formula & case & method & remark & shortest Si-N distance from the solute [angstrom] & Bader charge of the silicon solute [e] & V$_{Vor}$(Si solute) [Å^3] \\
\hline
silicon at the coincidence-lattice interface of copper (111) with the nitrogen-terminated (111) face of TiN & most stable site, one solute atom per 0.66 nm², matched at 4:3 surface cells, rotated by 30°, TiN strained by -2.4% and -2.4% & DFT (r2SCAN) & an idealized interface, with no sites tried inside the TiN & 1.76 & 0.88 & 10.2 \\